## GeSi2O6 (C2/c), vacant O site, at (0.11, 0.12, 0.55), Wyckoff 8f, defect E_form minimized over allowed chemical potentials
r²SCAN with HSE06 band edges results
remark: further charges may be stable
formation energy with Fermi level at valence band top (charge +2): -3.12 eV
formation energy with Fermi level at valence band top (charge +1): -0.18 eV
formation energy with Fermi level at valence band top (charge 0): 1.48 eV

## ReTcS4 (rhenium technetium sulfide) (P-1)
r²SCAN+rVV10 results
exfoliation energy: 21.4 meV/Å²
exfoliation energy: 64 meV/atom
layer ionisation energy: 6.16 eV